Computed values

| Crystal | Symmetry | Case | Functional | Remark | Result |
|---|---|---|---|---|---|
| Sr₂Fe₂Ge₂N | C2/m, no. 12 | - | r²SCAN | - | magnetic moment per atom 0.00 μ_B/atom |
| VTe | Pmmn | no spin | r2SCAN+rVV10 | - | crystal density 6.35 g/cm^3; cohesive energy (E_coh) 3.99 eV atom⁻¹; electronic DOS g(EF) 0.978 per eV per atom |
| Fe₅Ga₂Si | C2/m, no. 12 | - | r²SCAN | - | maximum local moment m_max 2.77 Bohr magnetons; μ0M 1.50 T; Fermi-level spin polarization magnitude 38 % |
| MgCoGa | Cmcm, no. 63 | (010)-oriented surface | r²SCAN | - | specific surface energy 1.42 J m-2 |
| CuScSe₂ | C2/m, no. 12 | (001)-oriented surface | r2SCAN+rVV10 | - | ionization potential (IP) 4.85 eV |
| ordered Mg₀.₂₅Zn₀.₇₅Se | I4̄2m, no. 121 | - | HSE | - | calculated minimum direct energy gap 2.68 eV |
| LiAsTeO₆ | P312, no. 149 | (0001)-oriented surface | r²SCAN | may be polar | specific surface energy 0.90 J m-2 |
| NaSnSbTe₃ | P3m1, no. 156 | - | HSE | - | calculated minimum direct energy gap 0.75 eV |